Simulation summary

Task: estimate the r2SCAN+rVV10 result for an O atom (in ClMoO2; bonded to Mo) of reacted MoO2Cl2 (split into ClMoO2 (on O and Zn) and Cl (on Zn)) on bare w-ZnO(10-10) (surface coverage 0.75 nm⁻²) (remark: other products may be lower).
Answer: oxygen–molybdenum bond length 1.67 Å and height h above the top non-H atom of the adsorbate-free slab 2.7 Å

Q: What does r2SCAN+rVV10 give for an O atom (bonded to Mo) of intact adsorbed MoOCl4 on clean Rh(111) surface (surface coverage 1.01 nm⁻²) (remark: at best metastable, as a reacted form is lower)?
A: The oxygen–molybdenum bond length is 1.67 Å and the height h above the top non-H atom of the adsorbate-free slab is 4.3 Å.

Task: estimate the r2SCAN+rVV10 result for an O atom (bonded to Mo, and to 2 Cu of the surface) of intact adsorbed MoO2Cl2 on bare Cu(100) (coverage 0.99 per nm²) (remark: at best metastable, as a reacted form is lower).
Answer: oxygen–molybdenum bond length 1.78 Å, shortest O–Cu_surf bond distance 2.05 Å, d_max(O–Cu) to the surface 2.09 Å and height h above the top non-H atom of the adsorbate-free slab 1.7 Å